Q: What does r2SCAN molecular dynamics give for the recoil ejection of O from the surface of initially bare TiN(100), then modified (N replaced by O: 8.4 per nm²) (kick along the outward normal to the O atom, which has 5 O-Ti bonds to the surface and lies 0.18 Å below the highest atom, 0.71 nm² cell at 0 K, one trajectory after a recoil of 9.712 eV)?
A: The F_restoring on O at t = 5.03 fs is 1.63 eV/Å, the F_restoring on O at t = 10.28 fs is 3.12 eV/Å, the F_restoring on O at t = 15.07 fs is 3.78 eV/Å, the F_restoring on O at t = 21.73 fs is 3.78 eV/Å, the F_restoring on O at t = 29.98 fs is 2.16 eV/Å and the F_restoring on O at t = 38.29 fs is 1.24 eV/Å.

Q: What does r2SCAN molecular dynamics give for the recoil ejection of O from the surface of bare α-Al2O3(0001) (kick 25° from the outward normal at a random open azimuth to the O atom, which has 3 O-Al bonds to the surface and lies 0.14 Å below the highest atom, 1.37 nm² cell at 0 K, one trajectory after a recoil of 14.09 eV)?
A: The F_restoring on O at t = 4.92 fs is 3.05 eV/Å, the F_restoring on O at t = 9.47 fs is 4.35 eV/Å, the F_restoring on O at t = 14.58 fs is 4.66 eV/Å, the F_restoring on O at t = 20.47 fs is 2.87 eV/Å, the F_restoring on O at t = 28.18 fs is 2.01 eV/Å and the F_restoring on O at t = 35.47 fs is 1.82 eV/Å.

Q: What does r2SCAN molecular dynamics give for the recoil ejection of O from the surface of clean m-HfO₂(1̄11) (10.77 eV O recoil perpendicular to and away from the surface, site 0.46 Å below the outermost atom, 3 O–Hf surface bonds, cell area 1.31 nm², 0 K, one run)?
A: The F_restoring on O at t = 56.74 fs is 0.47 eV/Å and the F_restoring on O at t = 71.35 fs is 0.24 eV/Å.